Calculated properties

- Gd6FeBi2 (space group P-62m): r2SCAN+rVV10 net magnetic moment 5.12 μB/atom
- BaV₄O₉ (space group P2/c): r2SCAN+U net magnetic moment 0.00 μB/atom
- EuPd₂Cu₃ (space group P6/mmm): r2SCAN meta-GGA net magnetic moment 1.14 μB/atom
- Rb₂Cu₃PaCl₁₂ (space group C2/m): r2SCAN+U+rVV10 net magnetic moment 0.00 μB/atom